Computed values

Ni7Ti (Fm-3m), neutral Ti_Ni (next to 12 Ni), 32-atom cell
functional: HSE06 hybrid DFT
electronic DOS in a window of about ±0.4 eV centered on the Fermi energy: 0.157 states/eV per atom
electron spin polarization in an energy window around EF: -15.28 %
net μ_spin per cell: 10.62 Bohr magnetons
largest local magnetic moment (spin contribution): 1.217 Bohr magnetons